{"compound": "Si", "space_group": "Fd3̄m, #227", "system": "B interstitial at the perfect screw dislocation, Burgers vector 1/2⟨110⟩, line along ⟨110⟩, core structure: glide set, reconstructed with a double period, one defect per 15.4 Å of line", "method": "r2SCAN meta-GGA", "remark": "this method missed its lab check", "binding energy to the dislocation (positive = attractive) for a mid-gap Fermi level, charge state -1 at the core and +1 in the bulk [eV]": 2.30, "binding energy to the dislocation in charge state +1 (positive = attractive) [eV]": 1.60, "binding energy to the dislocation in charge state -1 (positive = attractive) [eV]": 2.80}